Q: What does PBEsol on HSE06 geometries give for interstitial H (charge +1; 4.5 Å into the 4H-SiC from the interface at the Si face (0001) of 4H-SiC; nearest its centre are H at 0.0 Å, C at 1.1 Å and Si at 1.8 Å) in a stack of SiO2/4H-SiC (polar faces, model 3) (remark: atoms' shifts narrowly missed their lab check; one small model of the interface)?
A: The defect-induced C 1s core-level binding-energy shift without final-state effects, for an individual atom 1.1 Å from the defect centre is 1.59 eV, the defect-induced Si 2p core-level binding-energy shift without final-state effects, for an individual atom 1.8 Å from the defect centre is 1.06 eV, the defect-induced Si 2p core-level binding-energy shift without final-state effects, for an individual atom 2.0 Å from the defect centre is 0.78 eV, the defect-induced C 1s core-level binding-energy shift without final-state effects, for an individual atom 2.2 Å from the defect centre is 0.57 eV, the defect-induced Si 2p core-level binding-energy shift without final-state effects, for an individual atom 2.3 Å from the defect centre is 0.55 eV and the defect-induced C 1s core-level binding-energy shift without final-state effects, for an individual atom 2.3 Å from the defect centre is 0.60 eV.

Task: estimate the hybrid DFT (HSE06) result for an added N atom (bonded to 2 O at 1.23 to 1.24 Å and 1 In at 2.27 Å; 1.6 Å into the amorphous In2O3 from the interface) at an O vacancy with added N (charge +5; 1.6 Å into the amorphous In2O3 from the interface) in a stack of amorphous HfO2 on amorphous In2O3 (remark: one small model of the interface; includes a wider rearrangement of the stack; atoms move off their sites).
Answer: ground-state IAO charge of N 0.39 e